DFT results

| Compound | Space group | Case | Method | Result | experiment |
|---|---|---|---|---|---|
| W2Mo2ReC5 | C2 | no spin | PBE | E_f -0.11 eV per atom | - |
| intermetallic FeCo2Zn | #225 | - | r²SCAN | maximum local moment m_max 2.89 μB; saturation magnetic polarisation J_s 1.42 T; absolute value of the spin polarization at E_F 65 %; energy advantage of parallel spin alignment over the best alternative arrangement 106 meV per magnetic atom | - |
| zinc tantalate | #149 | - | G0W0 with spin-orbit coupling | calculated energy band gap 4.73 eV | ZnTa2O6 (Pbcn): band gap = 4.36 eV |
| cobalt monochloride | #225 | start: HSE06 | G₀W₀@HSE06 | bandgap from single-shot GW on top of HSE06 2.23 eV; spin-conserving E_g^dir (G0W0/HSE06) 2.54 eV; splitting between majority- and minority-spin conduction band edges in HSE06-based G0W0 0.00 eV; valence band edge spin splitting (HSE06+G0W0) 0.00 eV | - |